Calculated properties

Compound & Symmetry & System & Method & Remark & Result & lab value \\
\hline
RuCo5Ni intermetallic & R3m & (11-20) surface plane, 5.0 Å thick film & GGA-PBEsol & - & vacuum work function 4.5 eV & - \\
ordered Mg0.25Cd0.25Zn0.5Se & Pmm2 & In_Mg, 1/4 substitution & HSE06 & - & computed largest energy gap near the Fermi level 1.793 eV; computed gap between the highest occupied and lowest unoccupied levels 0.000 eV & - \\
ordered Mg0.4Zn0.6S0.8Se0.2 & Cm & - & r²SCAN & - & E_form -1.2 eV/atom & - \\
β-SrGeP2O8 & - & Sn_P, 1/8 substitution & DD-RSH-CAM & - & computed gap between the highest occupied and lowest unoccupied levels 6.041 eV; total spin moment m_s of the cell 1 μ_B; highest spin moment of any atom 0.887 μ_B & - \\
Y4Al2O & I4/mmm & - & GGA-PBEsol & - & bulk modulus B 72 GPa & - \\
InAl2As3 & Cc & (010) surface, 12.3 Å film & HSE06 & - & electron affinity χ 3.9 eV & - \\
ZrFe5Ga7 intermetallic & C2 & Vac_Ga^0 (next to 6 Fe, 7 Ga and 1 Zr), 26-atom supercell, referenced to the pure elements & rMS-RPBEl & doubtful: it includes the strain energy of another functional's geometry & E_f 2.0 eV & - \\
SnGe3SeSTe2 & Pm & - & r²SCAN & doubtful: it includes the strain energy of another functional's geometry & E_form -0.1 eV/atom & - \\
Hf2TiNbSi8 (hafnium titanium niobium silicide) & Pm & Hf_Si^0 (site 1 of 8), 24-atom supercell & r²SCAN & - & average displacement of first-nearest-neighbor atoms away from the defect site 0.052 Å; max. displacement of host atoms 0.258 Å & - \\
Ca2MgCoRh intermetallic & C2/c & - & MACE-MPA-0 (machine-learned potential) & - & E_form -0.2 eV/atom & - \\
ScHf6N8 (scandium hafnium nitride) & Fm-3m & - & rVV10 & doubtful & electronic density of states near the Fermi level (within about 0.4 eV) 0.172 states/eV per atom & - \\
NbIrCo2 intermetallic & P4/mmm & Vac_Co^0, 32-atom supercell, referenced to the pure elements & BLYP & doubtful: it includes the strain energy of another functional's geometry & E_f 1.3 eV & - \\
CeNi2 & Fd-3m & - & GGA-PBEsol & - & unit-cell parameter a 7.062 Å & a = 7.19 Å (Cu2Mg type (C15)) \\
Mg2SnGe2O8 & C2/m & - & WC & - & E_form -2.1 eV/atom & - \\
Sc2Fe3Al intermetallic & P63/mmc & (10-10) surface plane, 12.9 Å thick film & GGA-PBEsol & - & computed E_g 0.0 eV & - \\
BaTiO3 (barium titanium oxide) & C2221 & Y_Ba (site 1 of 2), 1/6 substitution & r²SCAN & - & unit-cell parameter a 5.734 Å; cell parameter along the b axis 9.871 Å; lattice constant c 13.97 Å; per-atom volume change ΔV/V_0 -1.093 % & - \\
Mg2Ge & P-62m & (10-10) surface, 12.3 Å film & HSE06 & - & vacuum work function 3.6 eV & - \\
Sc2Mn2CoAl & C2/m & - & PET-OMat-S (machine-learned potential) & - & G_VRH 58.21 GPa; E_VRH 145.6 GPa; frequency of the highest optical mode at Γ in the computed cell 396.6 cm-1; formation energy referenced to the R-3m phases of Sc2Mn3Al and Sc2Co3Al 7.059 meV atom⁻¹; ν_VRH 0.250; longitudinal wave velocity of the polycrystalline aggregate 5.716 km/s & - \\
MoN & P3m1 & H substituting for N, 1 in 18 & GGA-PBEsol & - & electronic density of states near the Fermi level (within about 0.4 eV) 0.480 states/eV per atom & - \\
CrB2 & R-3m & (11-20) surface, 8.7 Å film & GGA-PBEsol & - & vacuum work function 5.1 eV & CrB2 (P6/mmm): work function 3.2 eV (298 K) \\
MoPt9In2 intermetallic & P4/mmm & Zn_Pt (site 3 of 4), 1/18 substitution & r²SCAN & - & electronic density of states near the Fermi level (within about 0.4 eV) 0.553 states/eV per atom & - \\
SrCaAg2As2 & P-3m1 & (11-20) surface, 8.9 Å film & HISS & - & computed minimum direct band gap 0.850 eV & - \\
NaScPb2O6 (sodium scandium lead oxide) & R3 & In_Pb (site 1 of 2), 1/6 substitution & GGA-PBEsol & - & total spin moment m_s of the cell 1 μ_B; highest spin moment of any atom 0.269 μ_B & - \\
Rb2CdCl2Br2 & I4/mmm & Vac_Br^0, 35-atom supercell, referenced to the pure elements & GGA-PBEsol & - & E_f 2.8 eV & - \\
Sc3Zn4Si2 (scandium zinc silicide) & P-62m & (10-10) surface plane, 11.1 Å thick film & HSE06 & - & computed E_g 0.0 eV & - \\
Ba2CaTeO6 & - & (110)-cut slab, around 12 Å in thickness & HSE06 & - & computed minimum direct band gap 3.882 eV & - \\
Pb2CdS3 & Immm & (001) surface, 18.2 Å film & GGA-PBEsol & - & ionization potential (IP) 4.3 eV & - \\
Pd3As (palladium arsenide) & P1 & Pb_As, 1/8 substitution & r²SCAN & - & electronic density of states near the Fermi level (within about 0.4 eV) 0.422 states/eV per atom & - \\
Ca3CuN2O & P4/mmm & (110) surface plane, 7.4 Å thick film & HISS & - & vacuum work function 3.5 eV & - \\
Zr3IrNi2Zn3 intermetallic & P-62m & - & HSE06 & doubtful: it includes the strain energy of another functional's geometry & E_form -0.5 eV/atom & - \\
Ru2Ir9Ni intermetallic & P4/mmm & Ni_Ru^0, 48-atom supercell & MS-PBEl & - & electronic density of states near the Fermi level (within about 0.4 eV) 1.009 states/eV per atom & - \\
CuIrS2 (copper iridium sulfide) & - & (11-20)-cut slab, roughly 14 angstroms thick, using the ordered phase's crystallographic axes, outermost iridium atoms replaced by ruthenium & r²SCAN & - & computed E_g 0.0 eV & - \\